Calculated properties

formula & symmetry & theory & result \\
\hline
monoclinic Na3ThPu2Se6 & C2/m & r2SCAN+rVV10 & mean Bader atomic volume of sodium 9.7 Å^3; mean Bader atomic volume of thorium 22.1 Å^3; mean Bader atomic volume of plutonium 22.4 Å^3; mean Bader atomic volume of selenium 37.6 Å^3 \\
orthorhombic BaSnS3 & Cmcm & r2SCAN+rVV10 & mean Bader atomic volume of barium 24.6 Å^3; mean Bader atomic volume of tin 15.2 Å^3; mean Bader atomic volume of sulfur 27.4 Å^3 \\
rhombohedral PdPtBi6 & R-3 & r2SCAN+rVV10 & mean Bader atomic volume of palladium 21.8 Å^3; mean Bader atomic volume of platinum 24.2 Å^3; mean Bader atomic volume of bismuth 28.9 Å^3 \\
tetragonal La2Au & I4/mcm & DFT (r2SCAN) & mean Bader atomic volume of lanthanum 30.8 Å^3; mean Bader atomic volume of gold 32.8 Å^3 \\
CsRbPdH2 & R3m & r2SCAN+rVV10 & mean Bader atomic volume of cesium 40.9 Å^3; mean Bader atomic volume of rubidium 31.6 Å^3; mean Bader atomic volume of palladium 35.1 Å^3; mean Bader atomic volume of hydrogen 13.6 Å^3 \\
Ti2AuZn & Pmmm & DFT (r2SCAN) & mean Bader atomic volume of titanium 11.6 Å^3; mean Bader atomic volume of gold 23.6 Å^3; mean Bader atomic volume of zinc 17.7 Å^3 \\
orthorhombic NiPd2 & Immm & DFT (r2SCAN) & mean Bader atomic volume of nickel 11.0 Å^3; mean Bader atomic volume of palladium 15.0 Å^3 \\
Mg3Rh2Zn4 & C2/m & DFT (r2SCAN) & mean Bader atomic volume of magnesium 5.6 Å^3; mean Bader atomic volume of rhodium 24.4 Å^3; mean Bader atomic volume of zinc 17.0 Å^3 \\
tetragonal VNi15In4 & P4/mmm & DFT (r2SCAN) & mean Bader atomic volume of vanadium 9.2 Å^3; mean Bader atomic volume of nickel 12.0 Å^3; mean Bader atomic volume of indium 14.0 Å^3 \\
monoclinic CsAgPuSeS2 & P21/m & r2SCAN+rVV10 & mean Bader atomic volume of cesium 37.6 Å^3; mean Bader atomic volume of silver 19.7 Å^3; mean Bader atomic volume of plutonium 19.1 Å^3; mean Bader atomic volume of selenium 34.0 Å^3; mean Bader atomic volume of sulfur 30.8 Å^3 \\
tetragonal VRh5Al4 & P4/mmm & DFT (r2SCAN) & mean Bader atomic volume of vanadium 10.3 Å^3; mean Bader atomic volume of rhodium 20.7 Å^3; mean Bader atomic volume of aluminum 4.9 Å^3 \\
trigonal KLuCr2O8 & P-3m1 & DFT (r2SCAN) & mean Bader atomic volume of potassium 20.0 Å^3; mean Bader atomic volume of lutetium 12.1 Å^3; mean Bader atomic volume of chromium 7.3 Å^3; mean Bader atomic volume of oxygen 18.4 Å^3 \\
monoclinic PdPoI2 & P21/m & r2SCAN+rVV10 & mean Bader atomic volume of palladium 19.2 Å^3; mean Bader atomic volume of polonium 27.7 Å^3; mean Bader atomic volume of iodine 40.4 Å^3 \\
orthorhombic (H3O)Fe(AsF6)2F & Pnma & r2SCAN+U+rVV10 & mean Bader atomic volume of iron 9.9 Å^3; mean Bader atomic volume of hydrogen 1.4 Å^3; mean Bader atomic volume of arsenic 5.0 Å^3; mean Bader atomic volume of oxygen 16.3 Å^3; mean Bader atomic volume of fluorine 14.2 Å^3 \\
orthorhombic Hf2Pd2Au & Cmcm & DFT (r2SCAN) & mean Bader atomic volume of hafnium 13.4 Å^3; mean Bader atomic volume of palladium 19.2 Å^3; mean Bader atomic volume of gold 24.3 Å^3 \\
rhombohedral HfZr3Nb8 & R3m & DFT (r2SCAN) & mean Bader atomic volume of hafnium 18.0 Å^3; mean Bader atomic volume of zirconium 17.2 Å^3; mean Bader atomic volume of niobium 21.4 Å^3 \\
hexagonal TiCrP & P-62m & DFT (r2SCAN) & mean Bader atomic volume of titanium 9.4 Å^3; mean Bader atomic volume of chromium 11.4 Å^3; mean Bader atomic volume of phosphorus 17.2 Å^3 \\
Ca4Pt2Cu & R-3m & DFT (r2SCAN) & mean Bader atomic volume of calcium 14.9 Å^3; mean Bader atomic volume of platinum 42.5 Å^3; mean Bader atomic volume of copper 23.7 Å^3 \\
orthorhombic Mg3Zn13 & Amm2 & DFT (r2SCAN) & mean Bader atomic volume of magnesium 6.0 Å^3; mean Bader atomic volume of zinc 17.6 Å^3 \\
C11H13N3O9Zn & P-1 & r2SCAN+rVV10 & mean Bader atomic volume of nitrogen 13.9 Å^3; mean Bader atomic volume of hydrogen 3.3 Å^3; mean Bader atomic volume of zinc 10.5 Å^3; mean Bader atomic volume of carbon 8.4 Å^3; mean Bader atomic volume of oxygen 17.1 Å^3 \\
tetragonal Nb14WGa & P4/mmm & DFT (r2SCAN) & mean Bader atomic volume of niobium 17.4 Å^3; mean Bader atomic volume of tungsten 20.8 Å^3; mean Bader atomic volume of gallium 18.8 Å^3 \\
monoclinic Na4Ca2GeAs4 & Cc & r2SCAN+rVV10 & mean Bader atomic volume of sodium 10.7 Å^3; mean Bader atomic volume of calcium 14.9 Å^3; mean Bader atomic volume of germanium 17.8 Å^3; mean Bader atomic volume of arsenic 45.0 Å^3 \\
tetragonal Pd5ZnIn4 & P4/mmm & DFT (r2SCAN) & mean Bader atomic volume of palladium 18.2 Å^3; mean Bader atomic volume of zinc 12.0 Å^3; mean Bader atomic volume of indium 16.1 Å^3 \\
rhombohedral BaY(BO3)2 & R-3 & DFT (r2SCAN) & mean Bader atomic volume of barium 25.3 Å^3; mean Bader atomic volume of yttrium 12.5 Å^3; mean Bader atomic volume of boron 1.6 Å^3; mean Bader atomic volume of oxygen 17.1 Å^3 \\